Relaxed structures from a DFT study of an N vacancy near the interface of SiO2 on the polar faces of Al0.25Ga0.75N

They can include metastable forms and reference structures, such as a clean host or a free molecule. Learned potentials proposed many of the starting structures, and made any amorphous part.

A periodic cell (Al20Ga59H6N74O73Si33, charge -3), relaxed in r2SCAN:
265
Lattice="11.4786 0 0 -0.4415 11.4701 0 0.8757 -0.6175 24.9292" pbc="T T T"
N 2.272 8.82 0.384
N 8.478 7.161 0.468
N 4.605 11.031 0.531
N 9.383 4.139 0.636
N 5.414 7.898 0.627
N 6.226 4.867 0.702
N 3.277 5.69 0.674
N 0.137 6.423 0.653
N 1.848 0.387 0.816
N 7.206 1.894 0.808
N 1.016 3.369 0.812
N 10.738 9.542 0.793
N 7.773 10.297 0.777
N 10.358 1.117 0.887
N 4.11 2.677 0.911
Ga 8.01 5.383 1.237
Ga 1.899 7.004 1.233
Ga 10.277 7.693 1.213
Ga 4.072 9.26 1.164
Ga 6.784 0.07 1.288
Ga 3.72 0.825 1.271
Ga 11.135 4.676 1.311
Al 5 6.145 1.344
Ga 7.198 8.495 1.28
Al 1.031 10.042 1.259
Al 0.577 1.633 1.441
Ga 8.991 2.374 1.376
Ga 2.767 3.949 1.416
Al 9.469 10.833 1.396
Ga 5.882 3.144 1.477
N 4.073 9.171 3.129
N 6.774 0.077 3.211
N 3.708 0.818 3.222
N 11.141 4.666 3.243
N 7.998 5.42 3.207
N 4.977 6.18 3.232
N 1.944 6.977 3.203
N 10.247 7.699 3.172
N 7.13 8.46 3.207
N 1.078 9.962 3.154
N 0.61 1.622 3.291
N 8.949 2.389 3.303
N 2.785 3.961 3.337
N 9.425 10.775 3.254
N 5.867 3.176 3.378
Al 5.393 7.952 3.829
Al 2.352 8.73 3.837
Ga 10.759 9.485 3.842
Ga 4.571 10.969 3.823
Ga 1.945 0.306 3.883
Ga 10.3 1.104 3.904
Ga 7.18 1.854 3.936
Ga 1.003 3.415 3.941
Ga 9.364 4.188 3.908
Al 6.28 4.94 3.914
Al 3.233 5.714 3.895
Ga 0.135 6.457 3.856
Ga 8.483 7.197 3.867
Ga 7.637 10.256 3.874
Ga 4.087 2.595 3.968
N 5.383 7.959 5.72
N 2.362 8.708 5.735
N 4.651 10.888 5.707
N 1.933 0.328 5.808
N 10.28 1.105 5.818
N 9.402 4.2 5.838
N 6.272 4.924 5.798
N 3.188 5.721 5.782
N 0.147 6.429 5.805
N 8.481 7.213 5.799
N 10.743 9.495 5.768
N 7.611 10.28 5.804
N 7.148 1.823 5.854
N 4.056 2.569 5.899
N 0.953 3.435 5.858
Al 6.736 0.052 6.406
Ga 8.933 2.383 6.441
Al 1.888 6.969 6.406
Ga 10.262 7.724 6.43
Al 4.108 9.204 6.383
Ga 1.034 10.02 6.44
Ga 9.398 10.77 6.42
Ga 0.588 1.601 6.452
Ga 5.819 3.138 6.513
Ga 2.748 3.921 6.474
Al 11.138 4.686 6.453
Ga 8.023 5.435 6.505
Ga 4.961 6.207 6.508
Ga 7.131 8.485 6.452
Ga 3.767 0.664 6.607
N 6.711 0.112 8.281
N 8.883 2.409 8.347
N 11.107 4.679 8.327
N 1.857 6.98 8.281
N 10.21 7.756 8.347
N 4.117 9.169 8.265
N 9.357 10.788 8.33
N 0.53 1.607 8.372
N 2.727 3.963 8.402
N 7.952 5.427 8.442
N 7.078 8.472 8.393
N 0.998 10.12 8.366
N 5.738 3.205 8.46
N 4.989 6.221 8.485
Ga 4.404 11.083 8.752
Ga 0.071 6.486 8.94
Ga 10.198 1.116 8.962
Ga 7.111 1.892 9.005
Ga 0.959 3.401 9.045
Ga 9.343 4.176 9.029
Ga 2.314 8.793 8.957
Ga 7.568 10.286 8.954
Al 1.741 0.379 9.135
Al 3.969 2.742 9.101
Ga 3.18 5.741 9.082
Ga 8.449 7.235 9.072
Al 5.361 8.005 9.106
Ga 10.695 9.538 9.054
Al 6.242 4.941 9.162
N 2.313 8.731 10.829
N 4.4 11.027 10.811
Ga 3.496 0.961 10.899
N 10.168 1.161 10.869
N 7.158 1.924 10.929
N 4.023 2.838 10.945
N 9.352 4.129 10.946
N 11.568 6.529 10.851
N 10.576 9.551 10.946
N 7.535 10.331 10.857
N 1.683 0.35 10.996
N 0.913 3.359 10.974
N 8.437 7.23 10.995
N 5.323 8.069 11.048
N 6.259 4.965 11.118
N 3.106 5.772 11.075
Al 1.795 7.07 11.27
Ga 6.595 0.133 11.448
Ga 9.297 10.839 11.432
Al 0.429 1.595 11.549
Ga 11.134 4.729 11.501
Al 8.892 2.388 11.559
Ga 7.147 8.56 11.615
Al 3.902 9.306 11.583
Ga 5.778 3.119 11.651
Ga 8.099 5.445 11.699
Ga 10.22 7.795 11.683
Ga 2.649 3.943 11.754
Ga 4.905 6.273 11.804
Ga 0.858 10.04 12.125
O 6.765 -0.178 13.218
O 11.573 1.272 13.21
O 5.435 2.215 13.199
O 11.385 5.179 13.246
H 10.311 7.775 13.204
O 9.087 2.209 13.284
H 2.583 3.872 13.277
O 3.38 9.141 13.252
O 8.693 5.339 13.429
O 7.553 8.922 13.381
O 9.431 -0.332 13.686
O 4.96 6.213 13.664
Si 10.153 1.201 13.949
Si 7.447 10.42 13.945
Si 10.106 5.297 14.198
Si 5.404 2.422 14.765
Si 3.259 9.224 14.848
O 6.46 3.641 15.046
Si 4.343 6.353 15.142
O 3.87 2.739 15.218
O 10.248 4.059 15.248
O 10.181 6.585 15.235
O 4.23 10.449 15.217
O 3.117 5.273 15.326
O 3.717 7.804 15.439
O 10.558 1.517 15.502
O 6.958 10.481 15.501
O 5.907 1.207 15.718
O 1.261 3.237 15.687
O 1.868 9.468 15.726
Si 2.797 3.766 15.834
Si 5.945 -0.388 15.941
Si 11.158 2.969 15.982
O 7.961 5.537 16.149
Si 7.312 4.041 16.331
O 5.384 6.252 16.427
Si 9.106 6.681 16.411
O 8.696 8.26 16.621
O 10.942 9.713 16.725
O 8.352 2.919 16.856
Si 1.026 9.398 17.099
O 3.093 3.793 17.419
Si 9.506 9.414 17.429
O 5.276 10.678 17.488
O 10.837 3.064 17.594
O 6.256 4.123 17.578
O 8.604 10.735 17.762
Si 5.812 5.648 17.872
O 9.681 6.262 17.877
O 1.097 7.963 17.925
Si 9.315 2.941 18.163
O 1.561 10.54 18.166
O 7.105 6.269 18.695
Si 3.237 4.633 18.762
O 4.524 5.625 18.842
O 1.946 5.588 18.939
O 9.921 8.9 18.92
Si 5.568 -0.368 19.019
O 9.163 1.583 19.019
Si 8.643 5.784 19.029
Si 8.604 0.077 19.12
O 4.594 0.932 19.147
O 8.853 4.173 19.136
Si 1.491 7.104 19.256
O 7.041 0.117 19.45
Si 1.798 -0.359 19.676
O 4.61 9.773 19.832
O 2.167 1.203 19.879
O 3.439 3.465 19.851
O 2.734 7.871 19.953
Si 3.64 1.882 20.068
O 11.309 10.873 20.119
Si 10.092 9.831 20.235
O 11.748 6.873 20.328
O 9.087 6.489 20.411
O 8.797 10.768 20.402
Si 3.384 9.151 20.697
O 2.267 10.319 20.754
Si 10.379 7.13 21.137
O 10.285 8.727 21.38
O 4.336 1.894 21.52
O 5.765 -0.282 22.076
O 3.675 8.671 22.232
Si 5.246 1.137 22.592
O 10.246 6.472 22.653
O 6.182 8.599 23.096
O 5.345 4.142 23.201
O 11.5 4.215 23.237
O 1.569 7.29 23.168
O 6.46 1.907 23.345
O 10.184 1.89 23.33
O 8.782 4.076 23.315
O 2.75 4.698 23.288
O 7.441 6.235 23.346
O 1.54 0.869 23.436
O 4.709 6.567 23.476
O 8.76 8.316 23.486
Si 2.687 8.376 23.508
Ga 6.006 10.328 23.501
O 7.749 10.88 23.509
Ga 1.175 5.554 23.638
O 1.977 9.855 23.594
O 10.329 10.351 23.567
O 4.116 0.635 23.718
Ga 7.023 3.694 23.703
Si 8.992 6.738 23.664
Si 10.205 3.435 23.754
Si 4.202 5.048 23.807
Si 6.173 7.2 23.786
Ga 11.279 0.587 23.851
Si 8.862 9.841 23.945
Si 2.696 -0.073 23.993
H 8.041 1.265 24.713
H 1.925 2.741 24.717
H 11.564 9.01 24.701
H 5.07 2.12 24.83

A periodic cell (Al20Ga59H6N74O73Si33, charge -1), relaxed in r2SCAN:
265
Lattice="11.4786 0 0 -0.4415 11.4701 0 0.8757 -0.6175 24.9292" pbc="T T T"
N 2.279 8.854 0.431
N 8.477 7.189 0.488
N 4.607 11.07 0.565
N 9.382 4.16 0.665
N 6.226 4.907 0.718
N 3.278 5.732 0.689
N 0.14 6.454 0.685
N 5.405 7.946 0.67
N 1.859 0.424 0.843
N 7.213 1.902 0.846
N 1.007 3.397 0.819
N 10.735 9.575 0.837
N 7.764 10.336 0.831
N 10.357 1.138 0.918
N 4.115 2.708 0.923
Ga 8.015 5.414 1.245
Ga 10.277 7.722 1.23
Ga 4.076 9.313 1.216
Ga 3.726 0.857 1.291
Ga 11.133 4.705 1.325
Ga 1.901 7.043 1.251
Ga 7.201 8.527 1.307
Al 1.032 10.078 1.28
Ga 6.766 0.09 1.356
Ga 8.995 2.396 1.402
Ga 2.76 3.988 1.388
Al 5.002 6.184 1.357
Al 9.463 10.863 1.438
Al 0.577 1.661 1.451
Ga 5.901 3.177 1.465
N 3.709 0.873 3.248
N 8.023 5.459 3.225
N 1.95 7.026 3.231
N 10.257 7.729 3.203
N 7.141 8.495 3.25
N 4.086 9.245 3.212
N 1.083 9.997 3.191
N 6.741 0.092 3.3
N 0.611 1.648 3.309
N 8.959 2.405 3.341
N 2.774 4.022 3.309
N 11.147 4.696 3.267
N 4.99 6.231 3.252
N 9.417 10.802 3.307
N 5.915 3.219 3.367
Ga 1.95 0.345 3.886
Ga 10.313 1.127 3.935
Ga 4.109 2.685 3.878
Ga 1.014 3.441 3.93
Ga 9.372 4.211 3.918
Al 6.305 4.987 3.9
Al 3.242 5.762 3.883
Ga 0.145 6.485 3.865
Ga 8.496 7.231 3.888
Al 5.402 8.002 3.858
Al 2.362 8.77 3.872
Ga 10.762 9.512 3.86
Ga 7.63 10.286 3.929
Ga 7.189 1.874 3.962
Ga 4.529 11.052 3.954
N 1.941 0.349 5.818
N 4.117 2.755 5.766
N 6.323 4.994 5.789
N 3.212 5.783 5.779
N 0.164 6.441 5.837
N 8.505 7.248 5.838
N 5.393 8.037 5.762
N 2.379 8.734 5.789
N 10.749 9.511 5.804
N 10.307 1.105 5.866
N 7.169 1.827 5.895
N 0.976 3.438 5.858
N 9.422 4.203 5.862
N 7.581 10.316 5.884
N 4.526 11.043 5.912
Ga 5.885 3.2 6.44
Ga 2.766 3.982 6.41
Al 11.164 4.679 6.445
Al 1.905 6.984 6.41
Ga 1.047 10.036 6.426
Al 6.689 0.084 6.512
Ga 0.619 1.606 6.472
Ga 8.959 2.381 6.456
Ga 8.068 5.46 6.511
Ga 4.993 6.252 6.484
Ga 10.286 7.736 6.451
Ga 7.149 8.504 6.498
Al 4.111 9.267 6.452
Ga 9.398 10.774 6.452
Ga 3.66 1.021 6.644
N 11.163 4.614 8.329
N 1.9 6.92 8.31
N 4.165 9.119 8.349
N 6.64 0.057 8.408
N 0.694 1.505 8.417
N 8.966 2.333 8.373
N 5.87 3.202 8.397
N 2.781 3.932 8.351
N 10.255 7.725 8.398
N 1.039 10.019 8.383
N 9.396 10.732 8.389
N 8.028 5.408 8.463
N 5.054 6.197 8.478
N 7.117 8.445 8.463
Al 4.095 2.655 8.775
Ga 0.098 6.414 8.929
Ga 2.369 8.709 8.912
Al 2.02 0.235 9.039
Ga 10.317 1.058 8.972
Ga 7.173 1.843 9.014
Ga 1.032 3.34 9.016
Ga 9.396 4.116 9.022
Ga 3.264 5.664 9.014
Ga 7.587 10.261 9.013
Al 6.311 4.907 9.118
Ga 8.495 7.205 9.107
Ga 10.747 9.493 9.054
Ga 4.352 10.948 9.116
Al 5.411 7.95 9.151
N 4.069 2.574 10.648
N 10.285 1.064 10.879
N 9.421 4.046 10.939
N 0.135 6.422 10.854
N 2.352 8.606 10.852
N 7.676 10.238 10.933
N 1.888 0.278 10.976
N 7.253 1.848 10.95
N 0.983 3.243 10.966
N 3.195 5.634 11.008
Ga 3.747 0.772 11.14
N 6.301 4.857 11.075
N 8.511 7.185 11.052
N 5.338 7.978 11.145
N 10.8 9.5 11.057
Al 1.863 6.868 11.171
N 4.595 10.851 11.211
Ga 5.8 2.998 11.534
Ga 11.194 4.608 11.516
Ga 9.422 10.769 11.502
Ga 6.787 0.068 11.581
Al 0.531 1.478 11.557
Al 9.001 2.305 11.563
Ga 2.765 3.765 11.598
Ga 1.15 9.946 11.577
Ga 8.145 5.344 11.672
Ga 10.309 7.673 11.729
Ga 7.196 8.492 11.699
Al 3.934 9.205 11.724
Ga 4.971 6.132 11.79
O 5.213 2.131 13.062
H 2.881 3.658 13.115
O 2.617 9.583 13.133
O 11.727 0.93 13.19
H 10.532 7.798 13.241
O 7.065 0.019 13.345
O 9.326 2.09 13.257
O 11.404 5.095 13.254
O 8.712 5.252 13.392
O 7.501 8.915 13.463
O 4.996 6.052 13.629
O 9.136 10.986 13.822
Si 10.315 1.044 13.977
Si 7.534 10.404 14.073
Si 10.107 5.22 14.193
Si 5.298 2.356 14.65
Si 3.015 9.294 14.72
O 3.401 7.742 14.794
O 6.443 3.511 14.858
O 4.333 10.198 14.879
Si 4.202 6.349 14.997
O 3.807 2.752 15.171
O 10.195 3.996 15.245
O 3.016 5.251 15.235
O 10.144 6.537 15.185
O 10.667 1.452 15.507
O 5.713 1.093 15.574
O 6.899 10.435 15.582
O 1.208 3.231 15.692
Si 2.738 3.764 15.821
O 1.887 9.566 15.848
Si 5.379 10.98 15.838
Si 11.119 2.942 16.015
O 7.825 5.588 15.974
Si 7.198 4.076 16.16
Si 9.018 6.674 16.319
O 5.131 6.497 16.36
O 8.678 8.269 16.529
O 10.926 9.696 16.669
O 8.218 2.987 16.783
Si 0.971 9.426 17.184
O 6.039 4.238 17.292
O 4.877 10.62 17.333
O 3.027 3.831 17.393
Si 9.482 9.412 17.366
O 10.704 3.048 17.596
O 8.609 10.756 17.645
Si 5.657 5.747 17.729
O 9.545 6.219 17.787
O 1.067 7.969 17.936
Si 9.154 2.962 18.113
O 1.438 10.57 18.256
O 6.981 6.298 18.547
Si 3.16 4.648 18.755
O 4.432 5.659 18.773
Si 5.371 -0.403 18.883
O 8.955 1.591 18.929
O 9.886 8.927 18.866
Si 8.48 0.056 18.978
O 1.856 5.583 18.964
Si 8.499 5.795 18.953
O 4.476 0.94 19.095
O 8.672 4.182 19.087
O 6.899 -0.001 19.154
Si 1.404 7.1 19.287
Si 1.678 -0.337 19.777
O 3.38 3.469 19.825
O 4.452 9.787 19.782
O 2.092 1.212 19.974
O 2.634 7.854 20.012
Si 3.577 1.889 20.074
Si 9.957 9.857 20.203
O 11.178 10.908 20.191
O 8.953 6.507 20.326
O 11.619 6.904 20.304
O 8.637 10.768 20.286
Si 3.282 9.155 20.72
O 2.142 10.3 20.823
Si 10.231 7.145 21.09
O 10.087 8.739 21.342
O 4.342 1.91 21.491
O 5.79 -0.246 22.068
O 3.65 8.702 22.243
Si 5.244 1.165 22.581
O 10.137 6.482 22.599
O 6.159 8.648 23.131
O 5.343 4.201 23.202
O 1.56 7.321 23.214
O 8.774 4.108 23.348
O 11.479 4.272 23.268
O 2.746 4.723 23.309
O 6.438 1.948 23.355
O 10.19 1.919 23.359
O 7.403 6.269 23.385
O 8.197 -0.55 23.544
O 1.536 0.889 23.468
O 4.681 6.624 23.511
Si 2.69 8.399 23.54
Ga 6.011 10.382 23.516
O 8.733 8.345 23.555
O 10.328 10.361 23.603
O 4.118 0.652 23.709
Ga 7.011 3.733 23.707
Ga 1.178 5.583 23.664
Si 8.957 6.762 23.683
O 1.975 9.873 23.651
Si 10.198 3.464 23.778
Si 4.197 5.093 23.819
Si 6.149 7.251 23.822
Ga 11.273 0.602 23.872
Si 2.7 -0.047 24.016
Si 8.856 9.872 23.991
H 1.898 2.759 24.723
H 11.554 9.053 24.746
H 8.062 1.242 24.75
H 5.086 2.132 24.839

A periodic cell (Al20Ga59H6N74O73Si33, charge -1), relaxed in r2SCAN:
265
Lattice="11.4786 0 0 -0.4415 11.4701 0 0.8757 -0.6175 24.9292" pbc="T T T"
N 2.286 8.808 0.413
N 8.49 7.147 0.479
N 4.616 11.024 0.553
N 9.396 4.128 0.662
N 6.237 4.858 0.727
N 3.287 5.682 0.7
N 0.15 6.415 0.677
N 5.422 7.891 0.65
N 1.866 0.382 0.84
N 7.217 1.882 0.836
N 1.029 3.361 0.838
N 10.751 9.531 0.82
N 7.783 10.288 0.809
N 10.37 1.107 0.912
N 4.123 2.667 0.933
Ga 8.022 5.373 1.244
Ga 1.911 6.996 1.246
Ga 10.287 7.682 1.221
Ga 4.085 9.254 1.177
Ga 6.794 0.058 1.303
Ga 3.734 0.816 1.282
Ga 11.148 4.668 1.322
Ga 7.211 8.482 1.285
Al 1.046 10.036 1.268
Ga 9.004 2.364 1.387
Ga 2.781 3.94 1.427
Al 5.012 6.136 1.357
Al 9.482 10.824 1.409
Al 0.59 1.623 1.454
Ga 5.895 3.135 1.491
N 6.785 0.062 3.24
N 3.723 0.809 3.247
N 8.014 5.411 3.228
N 1.958 6.97 3.23
N 10.263 7.69 3.194
N 7.147 8.448 3.224
N 4.091 9.165 3.159
N 1.094 9.955 3.179
N 0.625 1.61 3.314
N 8.963 2.377 3.324
N 11.156 4.658 3.264
N 4.992 6.171 3.253
N 9.442 10.764 3.278
N 5.882 3.165 3.4
N 2.802 3.951 3.359
Al 5.412 7.941 3.833
Al 2.368 8.721 3.849
Ga 10.776 9.475 3.847
Ga 4.584 10.962 3.837
Ga 1.962 0.298 3.887
Ga 10.313 1.094 3.908
Ga 7.195 1.842 3.942
Ga 1.018 3.407 3.941
Ga 9.378 4.179 3.912
Al 6.297 4.93 3.918
Al 3.25 5.706 3.901
Ga 0.15 6.448 3.861
Ga 8.499 7.187 3.873
Ga 7.654 10.241 3.877
Ga 4.104 2.585 3.971
N 5.406 7.951 5.736
N 4.661 10.885 5.741
N 1.956 0.321 5.833
N 10.298 1.093 5.836
N 6.292 4.915 5.813
N 3.208 5.714 5.802
N 0.162 6.421 5.829
N 8.5 7.205 5.821
N 2.379 8.7 5.766
N 10.765 9.488 5.792
N 7.63 10.265 5.824
N 7.167 1.811 5.871
N 4.075 2.554 5.92
N 0.97 3.426 5.867
N 9.418 4.189 5.853
Al 6.764 0.042 6.41
Ga 0.602 1.6 6.445
Ga 8.95 2.374 6.44
Al 11.153 4.673 6.449
Al 1.903 6.954 6.407
Ga 10.278 7.716 6.43
Al 4.132 9.185 6.382
Ga 1.051 10.016 6.438
Ga 9.415 10.76 6.418
Ga 5.843 3.129 6.508
Ga 2.762 3.909 6.462
Ga 8.044 5.426 6.506
Ga 4.986 6.198 6.504
Ga 7.152 8.473 6.461
Ga 3.788 0.663 6.596
N 6.743 0.091 8.296
N 11.125 4.669 8.333
N 1.874 6.973 8.307
N 4.138 9.139 8.285
N 9.385 10.771 8.349
N 0.552 1.608 8.379
N 8.905 2.391 8.357
N 2.735 3.965 8.399
N 10.23 7.762 8.37
N 7.095 8.46 8.421
N 1.036 10.137 8.404
N 5.756 3.19 8.466
N 7.977 5.421 8.455
N 5.019 6.215 8.5
Ga 4.444 11.054 8.723
Ga 0.071 6.465 8.929
Ga 2.34 8.775 8.888
Ga 10.227 1.106 8.958
Ga 7.132 1.882 9.005
Ga 0.974 3.399 9.047
Ga 9.36 4.16 9.023
Ga 10.71 9.539 9.018
Ga 7.596 10.27 8.964
Al 1.858 0.457 9.059
Al 3.982 2.765 9.086
Ga 3.219 5.72 9.054
Ga 8.465 7.223 9.081
Al 5.384 7.991 9.127
Al 6.268 4.926 9.157
N 11.569 6.502 10.849
N 2.269 8.719 10.836
N 4.413 11.033 10.794
Ga 3.577 1.002 10.9
N 10.207 1.138 10.867
N 7.187 1.91 10.939
N 4.059 2.859 10.933
N 9.374 4.113 10.942
N 7.591 10.305 10.873
N 1.758 0.341 10.992
N 0.94 3.323 10.992
N 3.142 5.762 11.049
N 8.473 7.242 11.019
N 10.669 9.558 11
N 6.289 4.96 11.114
N 5.288 8.093 11.104
Al 1.804 6.983 11.203
Ga 6.635 0.123 11.445
Ga 0.996 10.024 11.425
Al 8.926 2.374 11.548
Ga 11.143 4.689 11.521
Ga 9.317 10.85 11.499
Al 0.442 1.571 11.569
Ga 7.154 8.552 11.646
Al 3.887 9.37 11.625
Ga 5.812 3.114 11.671
Ga 8.12 5.429 11.694
Ga 10.244 7.742 11.715
Ga 2.675 3.935 11.759
Ga 4.933 6.245 11.808
O 6.761 -0.241 13.202
O 11.617 1.074 13.199
O 5.39 2.162 13.173
O 11.398 5.196 13.248
H 10.504 7.882 13.22
O 2.924 9.54 13.165
O 9.182 2.189 13.26
H 2.616 3.897 13.277
O 8.721 5.35 13.407
O 7.567 8.884 13.411
O 4.975 6.132 13.644
O 8.995 11.102 13.657
Si 10.196 1.153 13.955
Si 7.445 10.387 13.965
Si 10.116 5.299 14.209
Si 5.37 2.402 14.745
Si 3.125 9.312 14.779
O 6.455 3.608 14.968
O 3.481 7.774 15.028
Si 4.255 6.363 15.069
O 4.344 10.288 15.108
O 3.846 2.742 15.209
O 10.236 4.051 15.235
O 10.168 6.599 15.22
O 3.077 5.254 15.306
O 10.576 1.506 15.494
O 6.979 10.502 15.515
O 5.842 1.163 15.677
O 1.236 3.222 15.689
Si 2.771 3.756 15.85
O 1.855 9.588 15.777
Si 5.491 11.047 15.93
Si 11.135 2.971 16.002
O 7.892 5.604 16.057
Si 7.259 4.101 16.261
O 5.239 6.444 16.398
Si 9.061 6.718 16.376
O 8.689 8.304 16.586
O 10.925 9.756 16.715
O 8.287 2.992 16.831
Si 0.993 9.453 17.151
O 3.05 3.803 17.428
O 6.139 4.229 17.436
Si 9.487 9.452 17.423
O 5.167 10.669 17.459
O 10.769 3.08 17.594
O 8.581 10.77 17.739
Si 5.724 5.747 17.802
O 9.609 6.271 17.839
O 1.085 7.992 17.912
Si 9.236 2.984 18.153
O 1.511 10.579 18.228
O 7.037 6.326 18.62
Si 3.197 4.655 18.771
O 4.465 5.672 18.804
O 1.898 5.604 18.946
O 9.91 8.945 18.91
Si 5.501 -0.363 19
O 9.073 1.621 18.991
Si 8.563 5.825 18.999
Si 8.553 0.102 19.096
O 4.54 0.945 19.138
O 8.758 4.212 19.118
Si 1.446 7.124 19.259
O 6.985 0.109 19.391
Si 1.76 -0.327 19.748
O 4.554 9.784 19.824
O 2.14 1.233 19.946
O 3.432 3.49 19.858
O 2.677 7.891 19.97
Si 3.622 1.905 20.09
Si 10.043 9.864 20.244
O 11.271 10.9 20.186
O 11.678 6.909 20.3
O 9.01 6.531 20.375
O 8.748 10.803 20.38
Si 3.346 9.161 20.714
O 2.238 10.337 20.806
Si 10.309 7.15 21.116
O 10.195 8.744 21.38
O 4.356 1.907 21.525
O 5.779 -0.277 22.081
O 3.669 8.667 22.238
Si 5.255 1.141 22.599
O 10.204 6.463 22.619
O 6.172 8.597 23.12
O 5.354 4.141 23.223
O 1.573 7.282 23.195
O 8.791 4.081 23.35
O 11.5 4.223 23.262
O 2.756 4.679 23.317
O 6.466 1.903 23.369
O 10.19 1.884 23.36
O 7.429 6.223 23.365
O 1.548 0.86 23.466
O 4.699 6.567 23.504
O 8.75 8.301 23.528
Si 2.698 8.363 23.524
Ga 6.015 10.33 23.505
O 7.76 10.872 23.54
O 1.988 9.841 23.637
O 10.341 10.333 23.604
O 4.127 0.629 23.727
Ga 7.03 3.689 23.716
Ga 1.187 5.546 23.654
Si 8.984 6.718 23.669
Si 10.213 3.429 23.776
Si 4.207 5.04 23.827
Si 6.169 7.196 23.803
Ga 11.285 0.574 23.866
Si 2.709 -0.08 24.011
Si 8.869 9.827 23.972
H 8.05 1.253 24.74
H 1.939 2.731 24.742
H 11.576 9.002 24.728
H 5.088 2.108 24.851
